DFT results

tetragonal WPt (P4/mmm), (110) surface plane, t_film = 11.6 Å by DFT (PBEsol) → near-Fermi-level density of states (DOS, window half-width ≈ 0.2 eV) 0.900 states/eV per atom
PdNiIn3 (P3m1), (11-20) surface, 8.9 Å film by DFT (PBEsol) → near-Fermi-level density of states (DOS, window half-width ≈ 0.2 eV) 0.445 states/eV per atom
hexagonal TiC (P6_3/mmc) by DFT-LDA → near-Fermi-level density of states (DOS, window half-width ≈ 0.2 eV) 0.122 states/eV per atom
cubic CeB6 (Pm-3m) by DFT (PBEsol) (remark: doubtful) → near-Fermi-level density of states (DOS, window half-width ≈ 0.2 eV) 0.728 states/eV per atom, spin polarization near the Fermi level 58.46 %